According to r2SCAN, scandium zirconium oxide (ScZr$_{3}$O$_{3}$) in Pm-3m, no. 221 has an energy of formation of -2.47 eV per atom. According to r2SCAN+rVV10, lithium thorium bismuth telluride (Li$_{4}$ThBi$_{2}$Te) in R-3m, no. 166 has a net moment of 0.00 μB per atom. According to r2SCAN+rVV10, ordered Mg$_{0.6}$Hg$_{0.4}$Se in I-4m2, no. 119 has a density of 5.31 g/cm³, an energy above competing phases of 32 meV/atom and a cohesive energy of 3.00 eV/atom. According to r2SCAN+rVV10, with faces that a learned potential relaxed and DFT didn't, hafnium tin sulfide (HfSnS$_{3}$) in Pnma, no. 62 has a formation energy of a 5 nm particle, from slabs that a learned potential relaxed and DFT didn't of -1.230 eV per atom. At the r2SCAN level, calcium vanadium oxide (CaV$_{3}$O$_{6}$) in P4$_{2}$/nmc, no. 137 shows an elongation of the equilibrium shape of 1.08, a flatness of the equilibrium shape of 1, a share of the equilibrium shape on its main form of face of 25 %, a mean surface energy of the equilibrium shape of 1.32 J/m², a formation energy of a 5 nm particle of -2.697 eV per atom and a sphericity of the equilibrium shape of 0.97. According to r2SCAN, Na$_{2}$Tl$_{5}$Ag$_{3}$Mg$_{2}$Hg$_{2}$S$_{14}$ in C222, no. 21 has an energy of formation of -0.54 eV per atom. At the r2SCAN level, zirconium platinum germanide (ZrPtGe) in P-62m, no. 189 shows a calculated band gap of 0.00 eV. At the r2SCAN+rVV10 level, actinium bismuth sulfide (Ac$_{3}$BiS$_{3}$) in Cc, no. 9 (nonmagnetic calculation) shows a volume of 29.3 Å³ per atom. At the r2SCAN level, the (110) surface plane of neodymium iridium oxide (Nd$_{2}$Ir$_{2}$O$_{7}$) in Imm2, no. 44 shows a work function of 4.55 eV. According to r2SCAN+rVV10, CaMgTe2 in I41/amd has a bulk modulus of 46 GPa. According to r2SCAN, the (105) surface of TaW4 in I4/mmm has a work function of 4.81 eV. At the r2SCAN+rVV10 level, barium silver sulfide (Ba$_{3}$AgS$_{2}$) in Cmcm, no. 63 shows a volume of 33.7 Å³ per atom. According to HSE06, Tl2Sr11Zn23O36 in P1 (no spin) has a volume of 12.6 Å³ per atom. According to r2SCAN, iron gallium aluminum selenide (FeGaAlSe$_{4}$) in I-4, no. 82 has a density of 4.54 g/cm³, an energy above competing phases of 15 meV/atom and a cohesive energy of 3.74 eV/atom. According to r2SCAN+rVV10, Rb$_{2}$TeO$_{2}$F$_{4}$ in I4/mmm, no. 139 has a density of 4.20 g/cm³, an energy above competing phases of 18 meV/atom and a cohesive energy of 3.77 eV/atom. At the r2SCAN+rVV10 level, CoZn3 in I4/mmm shows a volume of 12.5 Å³ per atom.